Simulation summary

monoclinic NaAgO2 (#12) by r2SCAN meta-GGA → formation energy -0.77 eV per atom
hexagonal Zr5Sn3Ge (#193) by DFT (PBE) → formation energy -0.71 eV per atom
monoclinic Na4LiF5 (#12) by r2SCAN meta-GGA → formation energy -2.97 eV per atom
tetragonal Li2(BF4)F (#111) by DFT (PBE) → formation energy -2.94 eV per atom